Q: What does r²SCAN+rVV10 give for Fd-3m ZnGa2O4(111) on P63mc InN(10-10), fit 2?
A: The work of separation is 2.29 J/m^2, the shortest interatomic distance across the interface is 1.81 Å and the interface dipole is -1.34 eV.

Task: estimate the r²SCAN+rVV10 result for Sr(0001)/Y3Ge5(010).
Answer: work of separation 1.49 J/m^2, shortest interatomic distance across the interface 3.07 Å and V_CPD -1.21 eV

Task: estimate the r²SCAN+rVV10 result for F-43m GaAs(110) on Pnma YScO3(001).
Answer: work of separation 1.45 J/m^2, shortest interatomic distance across the interface 1.93 Å and interface dipole 1.09 eV

Task: estimate the r²SCAN+rVV10 result for P4/nmm LaOBr(001) on Pm-3m Mg3NF3(100).
Answer: work of separation 0.403 J/m^2, shortest interatomic distance across the interface 2.78 Å and interface dipole -0.533 eV

Q: What does r²SCAN+rVV10 give for P-3m1 Nd2O3(01-11) on P21/m PbTi3O7(001), fit 4?
A: The work of separation is 1.93 J/m^2, the shortest interatomic distance across the interface is 1.88 Å and the interface dipole is -1.63 eV.

Q: What does r²SCAN+rVV10 give for Gd2BiO2(103)/Cu(111), fit 3?
A: The work of separation is 1.54 J/m^2, the shortest interatomic distance across the interface is 2.05 Å and the V_CPD is -1.37 eV.

Q: What does r²SCAN+rVV10 give for Li2Se(111)/cubic HfO2(111)?
A: The work of separation is 0.440 J/m^2, the shortest interatomic distance across the interface is 1.91 Å and the interface dipole is -0.140 eV.

Q: What does r²SCAN+rVV10 give for hexagonal NbN(10-10)/Li2Te(111), fit 2 (remark: this method failed a lab check: work of separation)?
A: The work of separation is 0.472 J/m^2.

Q: What does r²SCAN+rVV10 give for Ar(110)/Bi2Se3O10(110)?
A: The work of separation is 0.122 J/m^2, the shortest interatomic distance across the interface is 3.27 Å and the interface dipole is -0.0961 eV.

Q: What does r²SCAN+rVV10 give for body-centered cubic W(100)/ZnTe(100), fit 2 (remark: this method failed a lab check: work of separation)?
A: The work of separation is 2.38 J/m^2.

Q: What does r²SCAN+rVV10 give for Fm-3m Cu(100) on Pm-3m NdCd(100)?
A: The work of separation is 2.52 J/m^2, the shortest interatomic distance across the interface is 2.69 Å and the V_CPD is 1.62 eV.

Task: estimate the r²SCAN+rVV10 result for Pm-3m YPd3(100) on P4mm BaTiO3(100) (remark: this method failed a lab check: work of separation).
Answer: work of separation 2.70 J/m^2

Task: estimate the r²SCAN+rVV10 result for Fm-3m BaSe(100) on I4/mmm BaO2(001).
Answer: work of separation 0.460 J/m^2, shortest interatomic distance across the interface 2.72 Å and interface dipole 0.311 eV

Task: estimate the r²SCAN+rVV10 result for AlF3(0001)/CdF2(111), fit 2.
Answer: work of separation 1.25 J/m^2, shortest interatomic distance across the interface 1.73 Å and interface dipole 3.28 eV

Task: estimate the r²SCAN+rVV10 result for Ir(100)/PaAs(100).
Answer: work of separation 4.44 J/m^2, shortest interatomic distance across the interface 2.55 Å and V_CPD 2.55 eV

Task: estimate the r²SCAN+rVV10 result for BaO(100)/AlNbO4(001).
Answer: work of separation 0.903 J/m^2, shortest interatomic distance across the interface 1.85 Å and interface dipole -2.24 eV